Computed values

B2 IrAl in Pm-3m; r2SCAN+SOC (remark: doubtful); N(E) within ~0.2 eV of E_F 0.225 states/eV per atom
GePd4Pt2Si2 in Amm2, no. 38; DFT (r2SCAN); N(E) within ~0.2 eV of E_F 0.204 states/eV per atom
CrLa2MnS6 in Fm-3m, no. 225, on the lattice of La2TiMnS6; DFT (PBEsol); N(E) within ~0.2 eV of E_F 0.319 states/eV per atom; spin polarisation of the electronic states near the Fermi level 55.71 %; maximum local spin moment 3.217 Bohr magnetons
CoNiSiSn in P4mm, no. 99, on the lattice of CoNiGeSi; DFT (PBE) (remark: doubtful); N(E) within ~0.2 eV of E_F 0.462 states/eV per atom
C3GeSi4 in Amm2, no. 38; SCAN; N(E) within ~0.2 eV of E_F 0.093 states/eV per atom
CsCl-type ruthenium aluminide; DFT (PBEsol); N(E) within ~0.2 eV of E_F 0.778 states/eV per atom; Fermi velocity averaged over the Fermi surface 5.671 10⁵ m/s; m.p. 2541 K; vs experiment: melting point = 2000 °C (congruent, approximate)
SmSbTe in P4/nmm, +1% biaxial strain in the (110) plane; DFT (PBE); N(E) within ~0.2 eV of E_F 2.493 states/eV per atom; spin polarisation of the electronic states near the Fermi level 78.54 %; maximum local spin moment 5.333 Bohr magnetons; E_strain 1.699 meV/atom; avg. in-plane stress (+ = tension) 0.956 GPa
AuBi3 in P4/mmm, no. 123; DFT (PBEsol); N(E) within ~0.2 eV of E_F 0.473 states/eV per atom; Fermi velocity averaged over the Fermi surface 10.82 10⁵ m/s